formula & symmetry & case & method & remark & result \\
\hline
monoclinic IGZO & No. 10 & Zn–Ga defect pair (Zn$_\text{Ga}$–Ga$_\text{Zn}$), Ga and Zn ordered in rows, charge 0, atom: Zn with 5 O at 1.97 to 2.44 Å, part of the defect & r2SCAN & - & ground-state partial charge on zinc from Bader analysis 1.32 e; Bader charge difference Δq of Zn (defective minus pristine crystal) -0.01 e \\
(0001) face of wurtzite-structure ZnO after hydroxylation, carrying 5.6 OH bridges per nm² & - & surface Zn atom (bonded to 3 O; 1.6 Å below the adsorbate-free surface's top heavy atom; one of 2 alike) beside intact adsorbed aniline, θ = 0.92 nm⁻² & r2SCAN on r2SCAN+rVV10 geometries & the slab has an unscreened polarization field; a bond of the surface opens & initial-state Bader charge of Zn (no core hole) 1.22 e; Bader charge of Zn with the core hole (hole charge included) 1.78 e \\
sapphire (alumina) & - & vacancy–Zn defect pair (V$_\text{O}$–Zn$_\text{Al}$), charge +1, atom: Zn with 5 O at 1.91 to 2.10 Å, part of the defect & r2SCAN & - & ground-state partial charge on zinc from Bader analysis 1.29 e \\